First-principles data

Formula & Case & Theory & Calculated VBM–CBM gap [eV] & observed \\
\hline
monoclinic magnesium wolframate & with r2SCAN cell and atomic positions & G₀W₀@r2SCAN & 5.49 & band gap = 4.06 eV (wolframite, direct, optical absorption) \\